formula; system; functional; remark; result
OH-terminated amorphous SiO₂ (4.1 OH nm⁻²); reaction OH* + HexSH → C6H13S* + H2O (HexSH = hexanethiol), 1.45 nm² cell, gas at 10 Pa; transition-state theory on HSE06-D3(BJ)//r2SCAN+rVV10; "r2SCAN+rVV10 missed its lab check on sticking probabilities; one patch of a glass that a learned potential made; the slab has a lower form"; "log10 of the net rate per site in s⁻¹ at 150 °C, for this reaction in the absence of competing ones -7.6; log10 of the net rate per site in s⁻¹ at 250 °C, for this reaction in the absence of competing ones -6.4; log10 of the net rate per site in s⁻¹ at 350 °C, for this reaction in the absence of competing ones -5.6; log10 of the net rate per site in s⁻¹ at 450 °C, for this reaction in the absence of competing ones -5.0"
β-Si3N4(0001) with 6.0 OH and 6.0 NH per nm²; reaction O-H* + HfCp(NMe2)3 → O-Hf(C5H5)(NMe2)2* + HNMe2 (HfCp(NMe2)3 = (cyclopentadienyl)tris(dimethylamido)hafnium), 1.50 nm² cell, gas at 10 Pa; transition-state theory on HSE06-D3(BJ)//r2SCAN+rVV10; "r2SCAN+rVV10 missed its lab check on sticking probabilities; an upper limit; no saddle was found; the slab has a lower form"; "log10 of the net rate per site in s⁻¹ at 150 °C, for this reaction in the absence of competing ones 4.1; log10 of the net rate per site in s⁻¹ at 250 °C, for this reaction in the absence of competing ones 4.1; log10 of the net rate per site in s⁻¹ at 350 °C, for this reaction in the absence of competing ones 4.0; log10 of the net rate per site in s⁻¹ at 450 °C, for this reaction in the absence of competing ones 4.0"
OH-terminated amorphous Al₂O₃ (7.2 OH nm⁻²); "reaction O-[C6H15Si]* + MoCl5 → O-MoCl4* + [C6H15Si]Cl at a full inhibitor layer of butyl(dimethylamino)dimethylsilane (bound by SiMe2(nBu)(NMe2) + H* → SiC6H15* + C2H7N; 2.7 per nm²), less one molecule per cell,, 1.11 nm² cell, gas at 10 Pa"; transition-state theory on rev-vdW-DF2//r2SCAN+rVV10; "not checked against measurements; from a constrained structure, not a true saddle; one patch of a glass that a learned potential made; the reference layer relaxed to a lower form; the slab has a lower form; the true top may be higher; with estimated vibrations"; "log10 of the net rate per site in s⁻¹ at 250 °C, for this reaction in the absence of competing ones -11.1; log10 of the net rate per site in s⁻¹ at 400 °C, for this reaction in the absence of competing ones -9.0; log10 of the net rate per site in s⁻¹ at 550 °C, for this reaction in the absence of competing ones -7.6"
clean Ru(0001); "reaction Hf(NMe2)4 → C8H23HfN4* + H* (by C-H scission; Hf(NMe2)4 = tetrakis(dimethylamido)hafnium) at a full inhibitor layer of 1-hexyne (bound by BuCCH → C6H9* + ½ H2; 6.3 per nm²), less one molecule per cell,, 1.57 nm² cell, gas at 10 Pa"; transition-state theory on rev-vdW-DF2//r2SCAN+rVV10; "not checked against measurements; from a constrained structure, not a true saddle; the final products' energy is unknown; with estimated vibrations"; "log10 of the net rate per site in s⁻¹ at 150 °C, for this reaction in the absence of competing ones -50.8; log10 of the net rate per site in s⁻¹ at 250 °C, for this reaction in the absence of competing ones -42.4; log10 of the net rate per site in s⁻¹ at 350 °C, for this reaction in the absence of competing ones -36.6"
OH-terminated amorphous HfO₂ (6.7 OH nm⁻²); "reaction [C2H5O]* + MoO2Cl2 → Cl* + [C2H5O]MoO2Cl at a full inhibitor layer of ethanol (bound by EtOH + OH* → C2H5O* + H2O; 5.9 per nm²), 1.19 nm² cell, gas at 10 Pa"; transition-state theory on rev-vdW-DF2//r2SCAN+rVV10; "not checked against measurements; from a constrained structure, not a true saddle; in the adsorbed product the ligand only bridges to the surface; one patch of a glass that a learned potential made; the constraint may raise the top; with estimated vibrations"; "log10 of the net rate per site in s⁻¹ at 250 °C, for this reaction in the absence of competing ones -2.1; log10 of the net rate per site in s⁻¹ at 400 °C, for this reaction in the absence of competing ones -1.8; log10 of the net rate per site in s⁻¹ at 550 °C, for this reaction in the absence of competing ones -1.6"